Computed values

At the r2SCAN level, Li3Y2TiS6 (C2/m) shows an electric field gradient (EFG) V_zz at yttrium nuclei of 1.17 ×10²¹ V/m², a η of the EFG at Y of 0.60, an electric field gradient (EFG) V_zz at titanium nuclei of 6.02 ×10²¹ V/m², a η of the EFG at Ti of 0.26, an abs(C_Q) for Ti of 35.9 MHz and a highest ν_NQR(Ti) of 7.65 MHz. At the r2SCAN level, Tl3Cd2SnF9 (P-3m1) shows an electric field gradient (EFG) V_zz at cadmium nuclei of 1.69 ×10²¹ V/m², a η of the EFG at Cd of 0.00, an electric field gradient (EFG) V_zz at tin nuclei of -4.19 ×10²¹ V/m² and a η of the EFG at Sn of 0.00. At the r2SCAN level, RbZn4(BO3)3 (P2/c) shows an electric field gradient (EFG) V_zz at rubidium nuclei of 7.08 ×10²¹ V/m², a η of the EFG at Rb of 0.28, an abs(C_Q) for Rb of 22.9 MHz and a highest ν_NQR(Rb) of 11.6 MHz. At the r2SCAN level, Y2Sc5Zr (Pbam) shows an electric field gradient (EFG) V_zz at yttrium nuclei of 1.18 ×10²¹ V/m², a η of the EFG at Y of 0.14, an electric field gradient (EFG) V_zz at zirconium nuclei of -3.51 ×10²¹ V/m², a η of the EFG at Zr of 0.11, an abs(C_Q) for Zr of 14.9 MHz and a highest ν_NQR(Zr) of 4.47 MHz. According to r2SCAN, Sc4MgGa3 (R-3m) has an electric field gradient (EFG) V_zz at magnesium nuclei of -0.27 ×10²¹ V/m², a η of the EFG at Mg of 0.00, an abs(C_Q) for Mg of 1.31 MHz and a highest ν_NQR(Mg) of 0.393 MHz. According to r2SCAN+rVV10, Rb2OSeCl4 (Cmcm) has an electric field gradient (EFG) V_zz at oxygen nuclei of 12.7 ×10²¹ V/m², a η of the EFG at O of 0.01, an abs(C_Q) for O of 7.86 MHz, a highest ν_NQR(O) of 2.36 MHz, an electric field gradient (EFG) V_zz at selenium nuclei of -33.6 ×10²¹ V/m² and a η of the EFG at Se of 0.03. According to r2SCAN+rVV10, Ba2GaTeS5 (Cmc21) has an electric field gradient (EFG) V_zz at gallium nuclei of -6.27 ×10²¹ V/m², a η of the EFG at Ga of 0.08, an abs(C_Q) for Ga of 25.9 MHz, a highest ν_NQR(Ga) of 13.0 MHz, an electric field gradient (EFG) V_zz at tellurium nuclei of -59.6 ×10²¹ V/m² and a η of the EFG at Te of 0.22. At the r2SCAN+rVV10 level, Rb4GaBr5 (I4) shows an electric field gradient (EFG) V_zz at rubidium nuclei of -1.23 ×10²¹ V/m², a η of the EFG at Rb of 0.78, an abs(C_Q) for Rb of 3.96 MHz, a highest ν_NQR(Rb) of 2.17 MHz, an electric field gradient (EFG) V_zz at gallium nuclei of -4.97 ×10²¹ V/m² and a η of the EFG at Ga of 0.00. At the r2SCAN level, rubidium hydrogen selenate (P2_12_12_1) shows an electric field gradient (EFG) V_zz at rubidium nuclei of 2.41 ×10²¹ V/m², a η of the EFG at Rb of 0.82, an abs(C_Q) for Rb of 7.79 MHz, a highest ν_NQR(Rb) of 4.32 MHz, an electric field gradient (EFG) V_zz at hydrogen nuclei of 2.28 ×10²¹ V/m² and a η of the EFG at H of 0.16. At the r2SCAN level, CuZnS2 (R3m) shows an electric field gradient (EFG) V_zz at copper nuclei of -3.07 ×10²¹ V/m², a η of the EFG at Cu of 0.00, an abs(C_Q) for Cu of 16.3 MHz, a highest ν_NQR(Cu) of 8.17 MHz, an electric field gradient (EFG) V_zz at zinc nuclei of 0.82 ×10²¹ V/m² and a η of the EFG at Zn of 0.00. According to r2SCAN+rVV10, Fr2ZrS3 (Cmcm) has an electric field gradient (EFG) V_zz at francium nuclei of -12.3 ×10²¹ V/m², a η of the EFG at Fr of 0.51, an electric field gradient (EFG) V_zz at zirconium nuclei of 4.04 ×10²¹ V/m², a η of the EFG at Zr of 0.52, an abs(C_Q) for Zr of 17.2 MHz and a highest ν_NQR(Zr) of 4.92 MHz. At the r2SCAN level, Zr3GaP (Cmcm) shows an electric field gradient (EFG) V_zz at gallium nuclei of -1.43 ×10²¹ V/m², a η of the EFG at Ga of 0.17, an abs(C_Q) for Ga of 5.92 MHz, a highest ν_NQR(Ga) of 2.98 MHz, an electric field gradient (EFG) V_zz at phosphorus nuclei of -1.51 ×10²¹ V/m² and a η of the EFG at P of 0.93. At the r2SCAN+rVV10 level, FrZnBi (P-6m2) shows an electric field gradient (EFG) V_zz at bismuth nuclei of -36.6 ×10²¹ V/m², a η of the EFG at Bi of 0.00, an abs(C_Q) for Bi of 373 MHz and a highest ν_NQR(Bi) of 62.2 MHz. At the r2SCAN+rVV10 level, C3H6BrLiN2 (P21/c) shows an electric field gradient (EFG) V_zz at lithium nuclei of -0.101 ×10²¹ V/m², a η of the EFG at Li of 0.44, an abs(C_Q) for Li of 0.098 MHz, a highest ν_NQR(Li) of 0.050 MHz, an electric field gradient (EFG) V_zz at bromine nuclei of -3.41 ×10²¹ V/m² and a η of the EFG at Br of 0.13. At the r2SCAN level, Ti2Pt3Zn2 (R-3m) shows an electric field gradient (EFG) V_zz at titanium nuclei of 6.90 ×10²¹ V/m², a η of the EFG at Ti of 0.00, an abs(C_Q) for Ti of 41.2 MHz, a highest ν_NQR(Ti) of 8.83 MHz, an electric field gradient (EFG) V_zz at zinc nuclei of -5.72 ×10²¹ V/m² and a η of the EFG at Zn of 0.00. At the r2SCAN level, PbBiO(PO4) (P-1) shows an electric field gradient (EFG) V_zz at lead nuclei of -12.2 ×10²¹ V/m², a η of the EFG at Pb of 0.77, an electric field gradient (EFG) V_zz at bismuth nuclei of -76.6 ×10²¹ V/m², a η of the EFG at Bi of 0.37, an abs(C_Q) for Bi of 782 MHz and a highest ν_NQR(Bi) of 129 MHz. According to r2SCAN+U, ordered Rb0.5Na0.5CuF3 (Pmmm) has an electric field gradient (EFG) V_zz at rubidium nuclei of -1.50 ×10²¹ V/m², a η of the EFG at Rb of 0.82, an abs(C_Q) for Rb of 4.84 MHz, a highest ν_NQR(Rb) of 2.68 MHz, an electric field gradient (EFG) V_zz at sodium nuclei of 0.74 ×10²¹ V/m² and a η of the EFG at Na of 0.65. At the r2SCAN level, HfZrTiNi2Pd2As4 (Pm) shows an electric field gradient (EFG) V_zz at hafnium nuclei of -12.1 ×10²¹ V/m², a η of the EFG at Hf of 0.78, an abs(C_Q) for Hf of 985 MHz, a highest ν_NQR(Hf) of 197 MHz, an electric field gradient (EFG) V_zz at zirconium nuclei of -1.44 ×10²¹ V/m² and a η of the EFG at Zr of 0.00. At the r2SCAN level, KSi2O3N (P6322) shows an electric field gradient (EFG) V_zz at potassium nuclei of 1.61 ×10²¹ V/m², a η of the EFG at K of 0.00, an abs(C_Q) for K of 2.35 MHz, a highest ν_NQR(K) of 1.18 MHz, an electric field gradient (EFG) V_zz at silicon nuclei of -4.21 ×10²¹ V/m² and a η of the EFG at Si of 0.00. At the r2SCAN+rVV10 level, Sr3LaAs3 (P2_13) shows an electric field gradient (EFG) V_zz at lanthanum nuclei of -3.39 ×10²¹ V/m², a η of the EFG at La of 0.00, an abs(C_Q) for La of 16.9 MHz, a highest ν_NQR(La) of 3.62 MHz, an electric field gradient (EFG) V_zz at arsenic nuclei of 5.71 ×10²¹ V/m² and a η of the EFG at As of 0.15. At the r2SCAN+rVV10 level, RbSbBr6 (C2/c) shows an electric field gradient (EFG) V_zz at rubidium nuclei of -0.96 ×10²¹ V/m², a η of the EFG at Rb of 0.07, an abs(C_Q) for Rb of 3.09 MHz, a highest ν_NQR(Rb) of 1.55 MHz, an electric field gradient (EFG) V_zz at antimony nuclei of 1.89 ×10²¹ V/m² and a η of the EFG at Sb of 0.36. At the r2SCAN+rVV10 level, CuMnIn2Te4 (I-42m) shows an electric field gradient (EFG) V_zz at copper nuclei of 0.06 ×10²¹ V/m², a η of the EFG at Cu of 0.00, an abs(C_Q) for Cu of 0.319 MHz, a highest ν_NQR(Cu) of 0.159 MHz, an electric field gradient (EFG) V_zz at manganese nuclei of 2.69 ×10²¹ V/m² and a η of the EFG at Mn of 0.00. According to r2SCAN, TiPH (P-6m2) has an electric field gradient (EFG) V_zz at hydrogen nuclei of -0.70 ×10²¹ V/m², a η of the EFG at H of 0.00, an abs(C_Q) for H of 0.048 MHz and a highest ν_NQR(H) of 0.036 MHz. According to r2SCAN, ordered In0.5Ga0.5F3 (P-31c) has an electric field gradient (EFG) V_zz at indium nuclei of -2.48 ×10²¹ V/m², a η of the EFG at In of 0.00, an abs(C_Q) for In of 46.3 MHz, a highest ν_NQR(In) of 7.72 MHz, an electric field gradient (EFG) V_zz at gallium nuclei of -0.66 ×10²¹ V/m² and a η of the EFG at Ga of 0.00.